DFT results

crystal  symmetry  system  method  remark  ¹⁷⁷Hf isotropic hyperfine parameter a_iso [MHz]  ¹⁷⁷Hf dipolar HFC A_dip (A∥ = A_iso + 2A_dip) [MHz]
monoclinic hafnium oxide  P2₁/c  W-Lu pair (WHf–LuHf), charge -1, spin 1, about C1 symmetry, nucleus: Hf with 7 O at 2.00 to 2.28 Å, 3.39 Å from the atom with the most spin  PBEsol on HSE06 geometries  hardly checked against measurements for such a metal; the isotropic part lacks core polarization  4.10  0.49